Computed values

transition-state theory on rev-vdW-DF2 with r²SCAN+rVV10's prefactor run on individual hydrogen atom on otherwise adsorbate-free NiSi(010) (Pnma indexing, smallest lattice constant b) (remark: the same calculation in r2SCAN+rVV10 missed its lab check on barriers; probably depends on the cell's size; the thin slab distorts; the surface is metastable, as it has a lower form) finished: surface-diffusion hop rate per path, lowest-barrier direction, 25 °C = 930 s⁻¹, surface-diffusion hop rate per path, lowest-barrier direction, 100 °C = 100000 s⁻¹, surface-diffusion hop rate per path, lowest-barrier direction, 250 °C = 2.1e+07 s⁻¹, surface-diffusion hop rate per path, lowest-barrier direction, 400 °C = 4.2e+08 s⁻¹
PBEsol run on Pb diffusion along the Σ5 (310)[001] symmetric tilt grain boundary in fcc Rh (remark: the same calculation in r2SCAN missed its lab check; may depend on the cell's width) finished: lead interstitial or interstitialcy migration barrier in the [1-30] direction = 1.58 eV
r²SCAN-D4//ωB97X-D3(BJ) run on the gas-phase abstraction Rh(EtCp)(CO)2 + Br → Rh(cyclo[C(CHCH3)CHCHCHCH])(CO)2 + HBr (remark: the same calculation in ωB97M-V missed its lab check on activation energies; the saddle lies below the separated products) finished: enthalpy of activation at 298 K (doublet pathway, from separated reactants) = -49.5 kJ mol⁻¹
PBEsol on HSE06 geometries run on w-AlN, Au atom occupying an Al lattice site, charge 0, spin 1, about C1 symmetry, nucleus: Al with 4 N at 1.88 to 1.90 Å, 3.12 Å from the atom with the most spin (remark: the isotropic part lacks core polarization) finished: isotropic hyperfine parameter a for ²⁷Al = -5.32 MHz, axial part b of the aluminum-27 hyperfine interaction (A∥ = A_iso + 2b) = 0.28 MHz
optB88-vdW on rev-vdW-DF2 geometries run on clean Co(0001), ordered monolayer of the phosphonic acid C12H24F3O3P (R-PO(OH)2 → RPO3H* + ½ H2, R = 12,12,12-trifluorododecyl), 3.17 molecules/nm², 1 per cell (remark: not checked against measurements) finished: average reaction energy per adsorbate (uncoated surface and gas as reference, negative = favourable) = -3.09 eV
optB88-vdW//rev-vdW-DF2 run on TiBr4(ads) on Al3Ti(110) (Al-term., 5.7 C2H5/nm² preadsorbed), 1.4 nm² of surface per periodic cell (remark: the same calculation in rev-vdW-DF2 missed its lab check on clean surfaces) finished: ΔE_ads (negative for stable adsorption) = -0.55 eV
ωB97X-D3(BJ) run on gaseous Al(CH3)(NH2)2 finished: μ = 0.48 D
HSE06 run on hexagonal La2O3 in P-3m1, Zn atom occupying a La lattice site, charge +2, spin 3/2, about C3v symmetry, nucleus: O with 5 La at 2.69 to 2.77 Å and 3 O at 2.95 to 3.08 Å, with the most spin, mean of 3 alike (remark: a lower, rearranged state exists; the ground state is unsure) finished: isotropic ¹⁷O HFCC = -13.2 MHz, ¹⁷O anisotropic hfi parameter (A∥ − a)/2 = -41.8 MHz, oxygen-17 quadrupole coupling constant (QCC) = -15.9 MHz, EFG asymmetry parameter η = 0.02, net spin within the atom's Voronoi cell = 0.887 electrons, spin-up minus spin-down s occupation in the atom's PAW sphere = 0.012 electrons
optB86b-vdW on r²SCAN geometries run on AlN2Ti in I41/amd, Rh diffusing interstitially, ordered alloy (remark: not checked against measurements) finished: energy barrier for migration parallel to [100] = 1.76 eV, 3D migration barrier = 1.93 eV, highest saddle-point energy along the Rh diffusion path relative to bulk Rh = 9.87 eV
r²SCAN+rVV10 run on (0001) surface of β-Si3N4 bearing 6.0 NH2 and 6.0 NH per square nanometer, band of the antisymmetric C-H stretch of CH3 bonded to C (2 modes per cell) at the reacting site after the step N-Hf(NH2)(NEtMe)2* + NH3 → N-Hf(NH2)2(NEtMe)* + HNEtMe (earlier: Hf(NEtMe)4 binds at N-H and loses NEtMe as HNEtMe, then NH3 replaces the grafted group's NEtMe with NH2, releasing HNEtMe), cell covering 1.5 square nanometres (remark: such values missed their lab check in r2SCAN+rVV10; the product may have lower forms) finished: position of the band's lowest-lying mode in the harmonic approximation = 3087 1/cm, harmonic frequency ω of the band's highest-frequency mode = 3100 1/cm, ν̃_harm (E ⊥ surface) = 3095 1/cm, harmonic wavenumber for an electric field parallel to the surface = 3088 1/cm
HSE06-D3(BJ)//r²SCAN+rVV10 run on ZnCl2 bulk in Pna21, etch reaction ZnCl2(s) + HI(g) → ZnClI(g) + HCl(g) (remark: only r2SCAN+rVV10 has a lab check's verdict) finished: overall reaction energy, normalized per atom removed = 1.32 eV
r2SCAN run on monoclinic O2Zr in P21/c, Tc atom occupying a Zr lattice site, μ_tot(q = -4) = 1 μB, μ_tot(q = -5) = 0 μB (remark: one charge is never the lowest (negative U); the host also self-traps holes; such energies were too low in their lab check) finished: vertical luminescence energy for valence-band hole capture, initial defect charge -5 = 3.25 eV
RPBE run on O diffusion along the coincidence-site-lattice interface between Ir(111) and β-Si3N4(0001), surface cell ratio 25:3, misorientation 30°, ε1 = 3.2% and ε2 = 3.2% in Si3N4 (remark: the same calculation in r2SCAN missed its lab check; an idealized interface) finished: E(substitutional O) − E(most stable O state there) = 0.00 eV
r²SCAN+rVV10 run on SiO2(101) (α-cristobalite, 4.9 single silanols/nm²), band of the O-H stretch of OH bonded to Si (one mode per cell) at the reacting site before the step B-O-H* + Hf(NMe2)4 → B-O-Hf(NMe2)3* + HNMe2 (earlier: BCl3 binds at O-H and loses Cl as HCl, then H2O replaces the grafted group's Cl with OH, releasing HCl (twice)), cell covering 1.6 square nanometres finished: mean bond length ⟨r⟩ of the stretching bonds = 0.965 Å, axial component of the bond's Cartesian interatomic force constant = 48.8 eV/Å²
r2SCAN run on indium gallium oxide (amorphous, 1 In per 5 Ga), O atom (bonded to 1 In and 2 Ga; 3.29 Å from the defect) at an O vacancy holding one H (charge +1; as H on metal; the missing O was bonded to 1 In and 2 Ga; nearest metals Ga at 1.7 Å, Ga at 1.8 Å, In at 2.6 Å, Ga at 3.3 Å and In at 3.7 Å) (remark: not checked against measurements; a learned potential made the glass; without the cell's charged background, about 0.2 eV higher per unit of positive charge; with the core hole its sign may differ) finished: O 1s binding energy shift without final-state effects, relative to the O average in the defect-free film = 0.21 eV, initial-state O 1s core-level shift (CLS) from the same atom's binding energy in the pristine structure = -0.23 eV
r2SCAN run on gallium zinc oxide (amorphous, 5 Ga per 1 Zn), Ga atom (bonded to 4 O; to 5 O without the defect; 2.15 Å from the defect) at an O vacancy (charge +2; the missing O was bonded to 3 Ga; nearest metals Ga at 2.0 Å, Ga at 2.1 Å, Ga at 2.7 Å, Ga at 2.7 Å and Zn at 3.2 Å) (remark: such values missed their lab check; a learned potential made the glass) finished: ⁷¹Ga quadrupole coupling C_Q (eQV_zz/h) = 14.2 MHz, EFG asymmetry parameter η = 0.49
LC-ωPBE-D3(BJ)/SMD//B3LYP-D4 run on aqueous cleavage of the Si-C bond of Si(OH)2-CH2 in the ring Si(OH)2CH2(SiH2CH2)2 (a cluster model of SiC or SiCO) by HF2⁻, plus 3 explicit H2O, etchant conc. 1 M, proceeding associatively (remark: this method missed its lab check) finished: ΔG‡(25 °C, largest rise from reactants or any earlier minimum) = 173.8 kJ mol⁻¹, log10 of the pseudo-first-order Eyring rate constant per bond in s⁻¹ at 25 °C and 1 mol/L etchant = -17.7
r²SCAN+rVV10//rev-vdW-DF2 run on SiH3SiH2 adsorbed on Si-terminated tetragonal MoSi2(112) precovered with 8.1 Cl per nm², 1.24 nm² cell (remark: the same calculation in rev-vdW-DF2 missed its lab check on clean surfaces; the surface itself rearranges; the layer rearranges into a higher form than its reference, and a lower one may exist; the layer has a lower arrangement that the search missed; may include a further rebuilding of the surface) finished: formation energy with SiH4(g) and H2(g) as reference states = 0.30 eV, coverage-induced change in adsorption energy from the clean surface (positive if weaker) = 1.26 eV
dielectric-dependent range-separated hybrid r²SCAN run on Ni_ads on the S surface of free-standing monolayer 2H-MoSSe (Janus) finished: most stable charge state for EF at midgap = 0.00 e, highest thermodynamically stable charge state = 1 e, most negative stable charge state = 0.00 e
r²SCAN+rVV10 run on H:Si(100)-2×1 with both atoms of every dimer singly terminated, reaction Si-H* + Zr(NEtMe)4 → Si-NEtMe* + ZrH(NEtMe)3 (ligand's swap with surface hydrogen), calculated in a cell of 1.18 square nanometers finished: reaction-induced change in the cell's outward surface dipole, with any gaseous byproduct removed, relative to the surface before the step = 0.22 e Å
r2SCAN run on noncentrosymmetric orthorhombic Pca2₁ polymorph of Hf0.5Zr0.5O2, (101) film, +1% biaxial strain, Hf16Zr16O64 SQS cell, homogeneous polarization switching with polar and spacer layers interchanged (remark: the same calculation in r2SCAN+rVV10 missed its lab check; another path to the same state is lower; real films switch at far lower fields) finished: intrinsic switching field from the maximum slope of the energy path, forward = 13.9 MV/cm, intrinsic switching field from the maximum slope of the energy path, backward = 13.5 MV/cm
ωB97X-D3(BJ) run on reactant complex of the gas-phase protolysis Ta((CH3)3CN)(N(CH3)2)3 + N2H4 → Ta((CH3)3CN)(N(CH3)2)2(NH2NH) + HN(CH3)2, singlet spin state finished: relative entropy at 298 K and 1 bar (vs. separated reactants) = -166.5 J/(mol K), Hirshfeld group charge Q of the atoms originating from the first reactant = -0.18 e
RPBE on r²SCAN geometries run on Si_Ta in a-Ni50Ta50, mean of the per-site values (remark: the same calculation in r2SCAN missed its lab check; a learned potential made the glass; some hops differ from the host atom's; only 2 sites gave a value; sites were chosen for an easy hop of the host's atom) finished: ΔQ relative to Ta self-diffusion (ΔEm − Eb, vacancy mechanism, Eb > 0 for attraction) = 0.42 eV
ωB97M-V/SMD//B3LYP-D4 run on intermediate in the aqueous cleavage of the Ga-O bond of GaCl2(H2O)-OGa(OH)2(H2O) (a cluster model of Ga2O3) by H2O2 (keeping its O-O bond), 3 further explicit waters, etchant at 1 mol/L, a path on which the metal first binds the new group; at this point: with the bond whole and a new group other than water on the metal finished: Wiberg index of the scissile Ga–O bond to the leaving group = 0.51, IAO net charge q(Ga) of the central atom = 1.06 e, intrinsic atomic orbital (IAO) charge of the departing oxygen = -0.83 e